According to harmonic transition-state theory on RPBE//rev-vdW-DF2, the reaction Ru(CH2CHCHCH2)(PhEt)* → Ru(CH2CHCCH2)(PhEt)* + H* on Ru(10-15) precovered with 1.2 PhEt per nm² (1.69 nm² cell, PhEt: ethylbenzene) (remark: an adsorbate's ring lies on the surface, and has nearly left its metal; may be too fast, as any rise to the separated fragments isn't counted) has a log10 k_fwd (s⁻¹) at 200 °C of 7.9, a log10 k_fwd (s⁻¹) at 300 °C of 8.9 and a log10 k_fwd (s⁻¹) at 400 °C of 9.6.
At the harmonic transition-state theory on rev-vdW-DF2 level, the reaction CH4* → CH3* + H* on Rh(100) (remark: this method missed its lab check on barriers) shows a log10 k_fwd (s⁻¹) at 200 °C of 7.2, a log10 k_fwd (s⁻¹) at 300 °C of 7.8, a log10 k_fwd (s⁻¹) at 400 °C of 8.3, a log10 of the reverse rate coefficient in s⁻¹ per surface site at 300 °C, for unit coverages of the reacting species of 8.3 and a log10 of the reaction probability per incident gas molecule at 300 °C of -3.3.
At the harmonic transition-state theory on optB88-vdW//rev-vdW-DF2 level, the reaction O3* → O2* + O* on Ir(111) precovered with 1.9 hfac per nm² (1.61 nm² cell, hfac: hexafluoroacetylacetonate) (remark: the same calculation in rev-vdW-DF2 missed its lab check on clean surfaces' barriers; the layer rearranges into a higher form than its reference, and a lower one may exist; an adsorbed state may be short-lived; it may split as it lands; no saddle, as the path falls straight to the products) shows a log10 k_fwd (s⁻¹) at 200 °C of 12.5, a log10 k_fwd (s⁻¹) at 300 °C of 12.4 and a log10 k_fwd (s⁻¹) at 400 °C of 12.3.
At the harmonic transition-state theory on rev-vdW-DF2 level, the reaction MoH2(EtCp)2* + O* → MoH2(cyclo[C(CH2CH2)CHCHCHCH])(EtCp)* + OH* on Mo(110) precovered with 9.1 O per nm² (1.75 nm² cell) (remark: this method missed its lab check on clean surfaces' barriers; an adsorbate's ring lies on the surface, and has nearly left its metal; may be too fast, as any rise to the separated fragments isn't counted) shows a log10 of the forward rate constant in site⁻¹ s⁻¹ at 200 °C and unit coverages of -13.7, a log10 of the forward rate constant in site⁻¹ s⁻¹ at 300 °C and unit coverages of -9.4 and a log10 of the forward rate constant in site⁻¹ s⁻¹ at 400 °C and unit coverages of -6.4.